DFT results

formula, space group, functional, remark, enthalpy of mixing ΔH_mix from the R-3 end members MgSbSe3 and MgAsSe3 [meV/atom]
Mg2SbAsSe6, "R3, #146", r²SCAN+rVV10, doubtful: it includes the strain energy of another functional's geometry, 2.246